CdAlCl4 [P-1] was studied in HSE06, where its theoretical single-layer band gap equals 4.04 eV. Substitutional Zr on the Lu site (ZrLu) in LSO (lutetium oxyorthosilicate) (site 8f at 0.14 0.12 0.84) was studied in r2SCAN with HSE06 band edges, where its E(+/0) - E_VBM equals 5.29 eV, its E_CBM - E(+/0) equals 0.96 eV, its E(0/-) - E_VBM equals 6.11 eV and its E_CBM - E(0/-) equals 0.14 eV. a (010)-oriented Ga₂NiNd surface [#65] (outermost layer Ga, subsurface Nd) was studied in r2SCAN, where its workfunction equals 4.65 eV. a (010)-oriented InAgSeS surface [#9] (outermost layer InSeS, subsurface Ag, from the bulk band edges) was studied in r2SCAN+rVV10, where its ionization potential equals 5.78 eV. Within r2SCAN, a (111)-oriented surface of podlesnoite (BaCa₂C₂O₆F₂) (outermost layer O, subsurface O and CaC) is found to have a surface energy σ of 0.54 J/m2. a (101̄0)-oriented MgK₆O₄ surface [#186] (outermost layer K, subsurface 2 K, from the bulk band edges) was studied in HSE06 (remark: The ionisation energy lies outside the usual range, so it may be wrong), where its ionization potential equals 2.21 eV. The (001) surface of BaSnF4 [P4/nmm] (ending in Sn over 2 F) was studied in r2SCAN+rVV10, where its perpendicular relaxation of the outermost tin atoms away from the slab's central plane equals 0.01 Å. A S-on-Cd antisite (SCd) in ordered Hg₀.₅Cd₀.₅S [#31] was studied in r2SCAN+rVV10 with HSE06 band edges (remark: further charges may be stable), where its unpaired electron number in the q = +2 state equals 0.00, its unpaired electron number in the q = +1 state equals 1 and its unpaired electron number in the q = 0 state equals 0.00. Within r2SCAN with HSE06 band edges, substitutional Sr on the In site (SrIn) in cubic indium(III) oxide (site 8a at 0 0 0, in the growth that favours it most) is found to have a defect formation energy at mid-gap of 2.34 eV. tantalum trisulfide [#11] was studied in r2SCAN+rVV10, where its S–S nearest-neighbor distance equals 2.42 Å and its distance between the nearest tantalum and sulfur atoms equals 2.49 Å. The (11-1) surface of FeRuO4 [P21/c] (ending in O over FeRuO2) was studied in r2SCAN, where its surface energy γ̄ (mean of top and bottom surfaces) equals 1.01 J/m2 and its mean direction-averaged surface stress (tensile positive) equals 1.8 N/m. Within r2SCAN with HSE06 band edges, substitutional Ti on the Ta site (TiTa) in cubic double perovskite TaScBa₂O₆ is found to have a PL FWHM (300 K, electron capture, initial charge 0) of 0.59 eV. Substitutional Cl on the O site (ClO) in lithium hafnate [#15] (site 8f at 0.23 0.42 0.51, in the growth that favours it most) was studied in r2SCAN with HSE06 band edges, where its defect formation energy at mid-gap equals 0.29 eV. The (011) surface of Ba2FeSbS5 [Pnma] (ending in BaS over SbS2) was studied in r2SCAN+rVV10, where its magnetic moment within the atomic spheres of the uppermost Fe atoms equals 3.48 Bohr magnetons. Within HSE06, a complex of substitutional Ta on the Hf site and substitutional Y on the Hf site (TaHf–YHf) in ordered Hf₀.₅Zr₀.₅O₂ [#7] (an ordered alloy) (remark: the host may rearrange around Y_Hf(+1)) is found to have a binding energy Eb for Fermi level at the host's own trapped hole's level (energy released on pairing) of -0.08 eV. Within HSE06, a (112̄0)-oriented WIn₆O₁₂ surface [#148] (outermost layer In, subsurface O, O, In and O, from the bulk band edges) is found to have a CBM depth below vacuum of 3.10 eV. Substitutional N on the Te site (NTe) in BeCd₃Te₄ [#121] (in the growth that favours it most) was studied in r2SCAN+rVV10 with HSE06 band edges, where its formation energy in the +1 charge state with the Fermi level at the valence band maximum equals 4.58 eV, its formation energy in the 0 charge state with the Fermi level at the valence band maximum equals 4.50 eV and its formation energy in the -1 charge state with the Fermi level at the valence band maximum equals 4.56 eV. The (11-2) surface of BaCuTaS4 [P21/m] (ending in CuS over BaS, from the bulk band edges) was studied in HSE06, where its ionization potential equals 5.56 eV. a (001)-oriented Sn₂KBr₅ surface [#140] (outermost layer a half-occupied layer of K, subsurface 2 Br, from the bulk band edges) was studied in HSE06, where its CBM depth below vacuum equals 2.61 eV. An In-on-Ag antisite (InAg) in silver indium tungstate [#13] (in the growth that favours it most) was studied in r2SCAN with HSE06 band edges (remark: further charges may be stable), where its defect formation energy at mid-gap equals 0.72 eV. a (111)-oriented InHf₃B surface [#221] (outermost layer a half-occupied layer of B, subsurface Hf₃In) was studied in r2SCAN, where its directionally averaged tensile surface stress equals 2.3 N/m. SnAu₂CaS₄ [#23] was studied in HSE06, where its theoretical single-layer band gap equals 3.47 eV. a (110)-oriented Ga₂InAg₃Se₆ surface [#82] (outermost layer 3 Se, subsurface Ag₃In₂Ga, from the bulk band edges) was studied in r2SCAN+rVV10, where its ionization potential equals 5.65 eV. The (110) surface of La3Si6N11 [P4bm] (ending in half a plane of La over 2 N, from the bulk band edges) was studied in r2SCAN, where its ionization potential equals 3.46 eV.